Calculated properties

crystal	space group	system	functional	remark	result
Ca<sub>2</sub>LuRuO<sub>6</sub>(010) surface	P2<sub>1</sub>/c, no. 14	terminated by O over O and Ca	DFT (r2SCAN)	-	surface relaxation Δz of the outer O atoms (relative to the slab center, outward positive) -0.33 Å
HfTiO4	P2/c	interstitial O	r2SCAN with HSE06 band edges	further charges may be stable	E(2+/0) - E<sub>VBM</sub> 0.90 eV; E<sub>CBM</sub> - E(2+/0) 3.93 eV; E(0/2−) - E<sub>VBM</sub> 2.18 eV; E<sub>CBM</sub> - E(0/2−) 2.65 eV
ordered Cd<sub>0.8</sub>Zn<sub>0.2</sub>Te(11-20) surface	R3m, no. 160	terminated by Cd<sub>4</sub>ZnTe<sub>5</sub> over Cd<sub>4</sub>ZnTe<sub>5</sub>, from the bulk band edges	r2SCAN+rVV10	-	conduction band minimum below the vacuum level 4.3 eV
HfZrAs<sub>2</sub>Te<sub>2</sub>(011) surface	Imm2, no. 44	terminated by Te over As and Hf	DFT (r2SCAN)	-	workfunction 5.1 eV